We ran r2SCAN+rVV10 on NiAs-type VTe(21$\bar{3}$0) surface in P6$_3$/mmc and found that its surface energy is 1.31 J/m2.
We ran HSEsol on Ca$_3$Al$_2$O$_5$F$_2$ in I4/mmm and found that its computed band gap is 5.48 eV.
We ran r²SCAN on BaTiSe$_3$ in Cmc2$_1$ and found that its volume is 26.4 Å³/atom.
When perovskite CdHfO$_3$ is calculated with r²SCAN, the electronic permittivity by r2SCAN is 4.70.